Calculated properties

Task: estimate the HSE06-D3(BJ)//r2SCAN+rVV10 with a CCSD(T) cluster correction result for the reaction O-H* + GeH4 → O-GeH3* + H2 (first ligand exchange) on α-cristobalite SiO2(101) at a hydroxyl coverage of 4.9 nm⁻² (one OH per silanol Si) (1.63 nm² supercell) (remark: not checked against measurements).
Answer: adsorption energy before reaction (negative if bound) -0.26 eV, reaction energy (from the separated reactants to the separated products) -0.26 eV, reaction energy (from the separated reactants to the adsorbed products, before desorption) -0.34 eV and desorption energy of the gaseous product 0.08 eV

Q: What does RPBE//r2SCAN+rVV10 give for the reaction N-H* + Cu(hfac)(vtms) → N-Cu(vtms)* + Hhfac (first ligand exchange; vtms = vinyltrimethylsilane) on (0001) face of β-Si3N4 bearing 6.0 NH2 and 6.0 NH per 100 Å² (1.50 nm² supercell) (remark: not checked against measurements)?
A: The adsorption energy before reaction (negative if bound) is 0.56 eV, the reaction energy (from the separated reactants to the separated products) is 1.60 eV, the reaction energy (from the separated reactants to the separated products, at the best site found) is 1.91 eV, the reaction energy (from the separated reactants to the adsorbed products, before desorption) is 2.01 eV and the desorption energy of the gaseous product is -0.42 eV.